Computed values

Crystal  Space group  System  lab value  Method  Theoretical VBM–CBM gap [eV]
TaMo3S2Te6  P-6m2  -  -  rev-vdW-DF2  0.00
cubic BaClI  F-43m, No. 216  -  -  GW (G0W0@LDA)  6.46
TiSn3Se8  P2/m  -  -  revTPSS  0.00
orthorhombic mercurous tellurite  Pma2, No. 28  -  -  HSEsol  2.81
trigonal GaBNP  P3m1, No. 156  under 5 GPa pressure  -  HSE06 hybrid DFT  1.49
trigonal TiCr3Al2C2  P3m1, No. 156  +2% strain applied along the [11-20] axis  -  GGA-PBEsol  0.00
orthorhombic hafnium zirconate  Pmmn, No. 59  +3% strain applied along the [010] axis  -  r2SCAN meta-GGA  4.65
WMoSe2Te2  P3m1  +2.25% biaxial strain in the (0001) plane  -  PBE0  1.62
cubic sodium tetrathioantimonate  -  +6.75% shear deformation between [001] and [110]  -  GW (G0W0@PBE)  3.32
CuAu-ordered InGaSb2  -  +1.6% axial strain along [100] at fixed cross-section  unstrained Ga0.5In0.5Sb (alloy, F-43m): band gap = 0.34 eV  r2SCAN meta-GGA  0.00
siegenite (CoNi2S4)  -  ε_biax = -2.4% in the (001) plane  unstrained CoNi2S4 (spinel, Fd-3m): band gap = 0 eV (metallic, no gap)  GGA-PBE  0.00
KNbO2S  P4mm  -  -  GW (G0W0@PBE)  2.91
Sn4S2SeTe  Pm  -1.5% biaxial strain in the (001) plane  -  HSE06@PBE  0.48
monoclinic PbGe3  Cm, No. 8  keeping the SnGe3 lattice  -  GGA-PBEsol  0.00
ScInN2  R-3m  +2% biaxial strain in the (10-10) plane  -  LAK  2.31
monoclinic AuAgIn2Sn6  C2, No. 5  -  -  GGA-PBEsol  0.00